SevenNet-0 (machine-learned potential) gives Sr2CuF8 [C2/m] a Hill shear modulus of 11.64 GPa, an isotropic Young's modulus in the Voigt–Reuss–Hill (VRH) scheme of 32.48 GPa, a Poisson's ratio (Hill) of 0.395, a polycrystalline longitudinal sound velocity of 4.195 km s⁻¹, a polycrystalline transverse sound velocity of 1.749 km s⁻¹ and a θD^el of 236.2 K.